Computed values

Task: estimate the r2SCAN+rVV10 result for PdGeAs2 [No. 60] (ISPIN = 1).
Answer: energy of formation -0.18 eV per atom

Q: What does r2SCAN+U+rVV10 give for MoF4 [I4/m]?
A: The energy of formation is -2.68 eV per atom.

Q: What does DFT (r2SCAN) give for LaGaMoO6 [No. 33]?
A: The net moment is 0.00 μB per atom.

Task: estimate the DFT (r2SCAN) result for the (100) face of MnFe2 [No. 63].
Answer: work function 3.85 eV

Q: What does r2SCAN+U, by a search for non-collinear orders give for LiMn2FeO4 [No. 121]?
A: The net moment with spins free to turn is 2.66 μB per formula unit.

Q: What does r2SCAN+rVV10 give for ZrRu2O7 [P21/c]?
A: The energy of formation is -1.86 eV per atom.

Q: What does r2SCAN+U give for Li2MoTcO6 [R3]?
A: The density is 5.03 g/cm³ and the energy above competing phases is 73 meV/atom.

Task: estimate the r2SCAN+U result for Li5Fe3(PO4)4 [No. 14] (remark: the magnetic order is undecided).
Answer: net moment 0.18 μB per atom